vacuum-separated HfO2 (110) slab containing 8 cation planes and constructed from the non-centrosymmetric orthorhombic structure (space group Pca2_1), top and bottom surfaces each with 2 adsorbed H2O per 36 Å² cell, polar direction c / r2SCAN+rVV10 (remark: not checked against measurements) / average Bader charge on the cations of cation plane 1, counting inwards from the surface (mean of the two sides) 2.66 e / average Bader charge on the cations of cation plane 2, counting inwards from the surface (mean of the two sides) 2.66 e / average Bader charge on the cations of cation plane 3, counting inwards from the surface (mean of the two sides) 2.66 e / average Bader charge on the cations of cation plane 4, counting inwards from the surface (mean of the two sides) 2.66 e